Computed values

Within PBE0-D3(BJ)//ωB97X-D3(BJ), the gas-phase dissociative electron attachment e⁻ + SiCl2(NCMe) → SiCl(NCMe) + Cl⁻ (NCMe: acetonitrile) (remark: not checked against measurements) is found to have a 0 K thermochemical threshold energy of 0.43 eV.
dissociation of adsorbed CH2N into CH2* and N* on Si-terminated C54 TiSi2(111) was studied in rev-vdW-DF2, where its C-N separation at the saddle point for the dissociating bond equals 2.00 Å, its magnitude of the imaginary vibrational wavenumber at the saddle point, slab kept rigid equals 436 1/cm, its net Bader charge of the adsorbate at the transition state equals -2.30 e and its ΔZPE‡ (forward) equals -0.09 eV.
fluorinated m-HfO2(-111) (18.3 F/nm²) with adsorbed InCl3 (molecularly adsorbed at 0.76 per nm²) was studied in HSE06-D3//r2SCAN+rVV10 (remark: not checked against measurements; partly dissociated, with a bond stretched by over 18%; counts from the monomer, though the vapour can be largely dimers; the surface is metastable, as it has a lower form; a bond of the surface opens), where its Ead (negative values indicate attraction to the surface) equals -1.27 eV.
A Cl atom (bonded to 3 F, and to N of the surface) of intact adsorbed ClF3 on amorphous Si3N4 with 4.3 NH2 and 4.3 NH per nm² (coverage 0.86 per nm²) was studied in HSE06 ΔSCF on r2SCAN+rVV10 geometries (remark: not checked against measurements; one small patch, and a learned potential made the glass; the surface is metastable, as it has a lower form; at best metastable, as a reacted form is lower; less sure, as electrons probably drifted into a level that the hole pulls down), where its ΔEB(Cl 2p3/2) relative to Cl bound to 3 F in ClF3(g) equals -5.43 eV.